Crystal  Symmetry  System  Theory  Energy at which optical absorption first reaches 10 per micrometre [eV]  Optical reflectance for 589 nm light [%]  Real part of the complex refractive index at 589 nm  k (589 nm)  Real part of the complex refractive index at 193 nm  k (193 nm)  measured
chalcopyrite CuBSe<sub>2</sub>  -  -  HSE06  3.651  23.07  2.848  0.000  2.104  1.838  -
La<sub>2</sub>S<sub>3</sub>  P2<sub>1</sub>/m  -  HSE06  3.264  23.47  2.879  0.022  2.562  1.954  La2S3 (phase not stated): refractive index = 2.85 (at 589 nm, only one index listed)
CaMgPN<sub>3</sub>  Cm  1/1 superlattice  HSE06  5.283  11.90  2.053  0.000  2.634  0.641  -
ZnCN2  R-3m  -  BEEF-vdW  3.932  16.56  2.372  0.000  2.014  1.160  -
Rb<sub>2</sub>Sn<sub>2</sub>AsBi  P3m1  -  HSE06  1.748  34.59  3.619  0.892  0.750  1.755  -
SbNbO<sub>4</sub>  Cmc2<sub>1</sub>  -  r2SCAN  3.196  18.73  2.526  0.000  2.100  1.523  SbNbO4 (stibiocolumbite, Pna21): refractive index = 2.3977 (at 589 nm, least principal value, natural mineral, may contain Ta)
LiNbO3-type ZnGeO<sub>3</sub>  -  -  r2SCAN  4.238  12.45  2.090  0.000  2.291  0.491  -
K<sub>6</sub>OS<sub>2</sub>  P-3m1  -  mBJ  5.454  6.662  1.696  0.000  2.495  0.678  -
ZrSnSi<sub>2</sub>O<sub>8</sub>  P2/c  2/2 superlattice  HSE06  5.534  10.40  1.952  0.000  2.283  0.341  -
TiSnO<sub>4</sub>  P2/c  1/1 superlattice  HSE06  4.780  14.10  2.202  0.000  2.195  1.049  -
Cu2GeTeSe2  Cmc21  -  HSE06  1.594  36.98  3.402  1.488  2.404  1.819  -
Zr2HfGeO8  P-1  2 + 2 superlattice  r2SCAN  4.913  14.09  2.202  0.000  2.771  0.878  -
Mg3ZnS4  P-43m  -  PBEsol  3.889  16.50  2.368  0.000  2.162  1.845  -
HfTiGe<sub>2</sub>O<sub>8</sub>  I-4  1/1 superlattice  TASK  3.494  14.09  2.202  0.000  2.217  0.892  -
GeSeS  Pmmn  4/4 superlattice  GW (G₀W₀@HSE06)  4.115  20.38  2.644  0.056  3.082  1.972  -
Sc<sub>2</sub>AlGaN<sub>4</sub>  Pm  3/3 superlattice  r2SCANh  4.786  17.95  2.470  0.000  3.173  1.815  -